DFT results

r²SCAN gives SrNiRuB2 in I-4m2, #119 a nearest-neighbour bond length d(Ni–B) of 2.04 Å, a nearest-neighbour bond length d(Ru–B) of 2.04 Å and a nearest-neighbour bond length d(Sr–B) of 3.24 Å.
r2SCAN+rVV10 predicts that MnHf3Te8 in R-3m, #166 has a nearest-neighbour bond length d(Mn–Te) of 2.80 Å and a nearest-neighbour bond length d(Hf–Te) of 2.87 Å.
r2SCAN+U+rVV10 gives NaIn2TiBr6 in P-1, #2 a nearest-neighbour bond length d(Ti–Br) of 2.54 Å, a nearest-neighbour bond length d(Na–Br) of 2.84 Å and a nearest-neighbour bond length d(In–Br) of 3.23 Å.
r2SCAN+rVV10 gives K2Sb2TeSe3 in P1, #1 a nearest-neighbour bond length d(Sb–Se) of 2.57 Å, a nearest-neighbour bond length d(Sb–Te) of 2.81 Å and a nearest-neighbour bond length d(K–Se) of 3.25 Å.
r²SCAN predicts that TiCo2Cu in P4/mmm has a nearest-neighbour bond length d(Co–Cu) of 2.51 Å and a nearest-neighbour bond length d(Ti–Co) of 2.51 Å.
r2SCAN+U predicts that Ba2Cu2CoAmO7 in Pmm2, #25 has a nearest-neighbour bond length d(Co–O) of 1.83 Å, a nearest-neighbour bond length d(Cu–O) of 1.94 Å, a nearest-neighbour bond length d(Am–O) of 2.40 Å and a nearest-neighbour bond length d(Ba–O) of 2.77 Å.
r2SCAN+rVV10 predicts that Sc2SbTe in P4/mmm has a nearest-neighbour bond length d(Sc–Sb) of 2.93 Å and a nearest-neighbour bond length d(Sc–Te) of 2.93 Å.
r²SCAN gives MgGa2Ge in P4/mmm, #123 a nearest-neighbour spacing d(Ga–Ga) of 2.86 Å and a nearest-neighbour bond length d(Mg–Ge) of 2.86 Å.
r²SCAN gives K3Sc3ZrS8 in R-3m, #166 a nearest-neighbour bond length d(Zr–S) of 2.59 Å, a nearest-neighbour bond length d(Sc–S) of 2.60 Å and a nearest-neighbour bond length d(K–S) of 3.15 Å.
r2SCAN+U+rVV10 gives NaTiSnCl6 in C2/c a nearest-neighbour bond length d(Ti–Cl) of 2.43 Å, a nearest-neighbour bond length d(Na–Cl) of 2.71 Å and a nearest-neighbour bond length d(Sn–Cl) of 2.83 Å.
r²SCAN predicts that La3Ge6N11 in P4bm, #100 has a nearest-neighbour bond length d(Ge–N) of 1.79 Å and a nearest-neighbour bond length d(La–N) of 2.47 Å.
r²SCAN gives HfTi2Ni4Sb4 in I-42m a nearest-neighbour bond length d(Ni–Sb) of 2.50 Å, a nearest-neighbour bond length d(Ti–Ni) of 2.51 Å and a nearest-neighbour bond length d(Hf–Ni) of 2.55 Å.
r²SCAN gives Sc2MgRh2 in P4/mbm a nearest-neighbour bond length d(Sc–Rh) of 2.68 Å and a nearest-neighbour bond length d(Mg–Rh) of 2.88 Å.
r²SCAN gives Na2MgNpSe4 in P2/m, #10 a nearest-neighbour bond length d(Mg–Se) of 2.79 Å, a nearest-neighbour bond length d(Np–Se) of 2.79 Å and a nearest-neighbour bond length d(Na–Se) of 2.99 Å.
r²SCAN gives V2CoPt in P4/mmm, #123 a nearest-neighbour bond length d(V–Co) of 2.52 Å and a nearest-neighbour spacing d(Pt–Pt) of 2.68 Å.
r²SCAN predicts that MgRuZn3 in P2/m has a nearest-neighbour spacing d(Zn–Zn) of 2.50 Å, a nearest-neighbour bond length d(Ru–Zn) of 2.66 Å, a nearest-neighbour bond length d(Mg–Zn) of 2.67 Å and a nearest-neighbour bond length d(Mg–Ru) of 2.68 Å.
r2SCAN+U predicts that Tl2AgFeF6 in R-3, #148 has a nearest-neighbour bond length d(Fe–F) of 1.94 Å, a nearest-neighbour bond length d(Ag–F) of 2.42 Å and a nearest-neighbour bond length d(Tl–F) of 2.85 Å.
r²SCAN gives Ti3Pd2Zn3 in Immm a nearest-neighbour bond length d(Pd–Zn) of 2.69 Å, a nearest-neighbour bond length d(Ti–Pd) of 2.70 Å and a nearest-neighbour bond length d(Ti–Zn) of 2.76 Å.
r2SCAN+U gives SrCaCu2F8 in I-4, #82 a nearest-neighbour bond length d(Cu–F) of 1.89 Å, a nearest-neighbour bond length d(Ca–F) of 2.31 Å and a nearest-neighbour bond length d(Sr–F) of 2.43 Å.
r²SCAN predicts that TiNbRu2 in P4/mmm, #123 has a nearest-neighbour bond length d(Ti–Ru) of 2.65 Å and a nearest-neighbour bond length d(Nb–Ru) of 2.74 Å.
r2SCAN+rVV10 gives AgInTeSe in R3m, #160 a nearest-neighbour bond length d(Ag–Te) of 2.68 Å, a nearest-neighbour bond length d(Ag–Se) of 2.71 Å and a nearest-neighbour bond length d(In–Te) of 2.73 Å.
r²SCAN predicts that Ga2Sn in Fd-3m, #227 has a nearest-neighbour spacing d(Ga–Ga) of 2.82 Å and a nearest-neighbour bond length d(Ga–Sn) of 3.31 Å.
r²SCAN predicts that TiVC2 in R-3m, #166 has a nearest-neighbour bond length d(V–C) of 2.09 Å and a nearest-neighbour bond length d(Ti–C) of 2.14 Å.
r2SCAN+rVV10 gives Rb6Sn3Cl14 in P3, #143 a nearest-neighbour bond length d(Sn–Cl) of 2.46 Å and a nearest-neighbour bond length d(Rb–Cl) of 3.07 Å.